DFT results

compound; symmetry; theory; result
cubic MgCu2Ga; Fm-3m; DFT (r2SCAN); volume 13.7 Å³/atom
monoclinic C16H14; P21; r2SCAN+rVV10; "electrons per atom (filled shells, C 2p) 3.1; band centre from the valence band top (filled shells, C 2p) -4.91 eV; electrons per atom (filled shells, H 1s) 0.7; band centre from the valence band top (filled shells, H 1s) -5.70 eV"
tetragonal Y5AuIn4; P4/mmm; DFT (r2SCAN); states at Fermi level with spin-orbit coupling 0.60 per eV per atom
orthorhombic Nb2P5; Pnma; DFT (r2SCAN); "plasma frequency 2.50 eV; rms Fermi velocity 2.91 ×10⁵ m/s; resistivity times mean free path 24.9 ×10⁻¹⁶ Ω m²; lowest plasma frequency 2.38 eV; highest plasma frequency 2.56 eV; resistivity times mean free path along best axis 22.6 ×10⁻¹⁶ Ω m²"
tetragonal CaAg4Al2; I4/mmm; DFT (r2SCAN); "interband ε2 (3 eV) 8.8; interband ε2 (5 eV) 4.1"
Ni2TiIn; Fm-3m; DFT (r2SCAN); "mean Bader basin volume (Ni) 14.6 Å³; mean Bader basin volume (Ti) 10.2 Å³; mean Bader basin volume (In) 16.5 Å³"
tetragonal La2MnPd3As4; P-4m2; DFT (r2SCAN); "field gradient Vzz (La) -0.70 ×10²¹ V/m²; field gradient's asymmetry (La) 0.91; quadrupole coupling size (La) 3.50 MHz; highest NQR line (La) 0.683 MHz; field gradient Vzz (Mn) 0.30 ×10²¹ V/m²; field gradient's asymmetry (Mn) 0.00"
cubic KNa4Cu3F12; Im-3; DFT (r2SCAN); "site moments (Cu) 0.51 μB; site moments (F) 0.04 μB"